{"compound": "NbW2MoSi8", "space_group": "Cmmm", "method": "PET-OMat-S (machine-learned potential)", "E_f [eV atom⁻¹]": -0.4}
{"compound": "TaVN2", "space_group": "Imm2", "method": "r2SCAN meta-GGA", "remark": "doubtful: it includes the strain energy of another functional's geometry", "E_f [eV atom⁻¹]": -1.3}
{"compound": "Hf2ZrCN", "space_group": "R3m, No. 160", "method": "GGA-PBEsol", "E_f [eV atom⁻¹]": -1.2}
{"compound": "MgCdCaO3", "space_group": "C2/m, No. 12", "method": "GGA-PBEsol", "E_f [eV atom⁻¹]": -2.2}
{"compound": "RuCoNiSi6", "space_group": "Imm2", "method": "PET-OMat-S (machine-learned potential)", "E_f [eV atom⁻¹]": -0.4}
{"compound": "rhombohedral GaLaO3", "space_group": "R-3c", "method": "GGA-PBE", "E_f [eV atom⁻¹]": -2.7}
{"compound": "Mg2Zn", "space_group": "P-62m, No. 189", "method": "PET-OMat-S (machine-learned potential)", "E_f [eV atom⁻¹]": 0.0}
{"compound": "ordered Ta0.5Nb0.5S2", "space_group": "P-3m1, No. 164", "method": "DFT-LDA", "remark": "doubtful: it includes the strain energy of another functional's geometry", "E_f [eV atom⁻¹]": -1.2}
{"compound": "Bi4PO4Cl", "space_group": "C2/m", "method": "WC", "remark": "doubtful: it includes the strain energy of another functional's geometry", "E_f [eV atom⁻¹]": -0.9}
{"compound": "SnCSi10", "space_group": "C222, No. 21", "method": "GGA-PBEsol", "E_f [eV atom⁻¹]": 0.1}
{"compound": "ZnGeHfSnO6", "space_group": "R3, No. 146", "method": "GGA-PBEsol", "E_f [eV atom⁻¹]": -2.0}
{"compound": "LiBO2", "space_group": "P21/c, No. 14", "method": "PBE+D3", "remark": "doubtful: it includes the strain energy of another functional's geometry", "E_f [eV atom⁻¹]": -2.5, "expt.": "formation enthalpy = -246.7 kcal/mol (298 K)"}
{"compound": "PdNiGe2", "space_group": "Pmn21, No. 31", "method": "PW91", "remark": "doubtful: it includes the strain energy of another functional's geometry", "E_f [eV atom⁻¹]": -0.3}
{"compound": "ZB InP", "method": "GGA-PBE", "E_f [eV atom⁻¹]": -0.2, "expt.": "formation enthalpy = -22 kcal/mol"}
{"compound": "ordered Sc0.4In0.2Al0.4N", "space_group": "C2/m, No. 12", "method": "SevenNet-l3i5 (machine-learned potential)", "E_f [eV atom⁻¹]": -1.1}
{"compound": "TaMoN2", "space_group": "Pmm2, No. 25", "method": "r2SCAN meta-GGA", "E_f [eV atom⁻¹]": -0.9}
{"compound": "ReWS4", "space_group": "Pm, No. 6", "method": "PBE+D3(BJ)", "E_f [eV atom⁻¹]": -0.7}
{"compound": "Hf3Mo2WN6", "space_group": "P3, No. 143", "method": "r2SCAN meta-GGA", "remark": "doubtful: it includes the strain energy of another functional's geometry", "E_f [eV atom⁻¹]": -1.2}
{"compound": "CoPtNi", "space_group": "P3m1, No. 156", "method": "GGA-PBEsol", "E_f [eV atom⁻¹]": 0.0}
{"compound": "MgCuPI", "space_group": "Pmm2, No. 25", "method": "LAK", "remark": "doubtful: it includes the strain energy of another functional's geometry", "E_f [eV atom⁻¹]": -0.4}
{"compound": "ordered Mg0.2Hg0.8Te", "space_group": "I-4m2, No. 119", "method": "GGA-PBEsol", "E_f [eV atom⁻¹]": -0.3}
{"compound": "Sr2AlInSn2", "space_group": "P63mc", "method": "r2SCAN meta-GGA", "E_f [eV atom⁻¹]": -0.6}
{"compound": "GaAl2As3", "space_group": "Imm2, No. 44", "method": "GGA-PBE", "E_f [eV atom⁻¹]": -0.4}
{"compound": "BaPbHf2O6", "space_group": "P4/mmm, No. 123", "method": "GGA-PBE", "remark": "doubtful: it includes the strain energy of another functional's geometry", "E_f [eV atom⁻¹]": -3.0}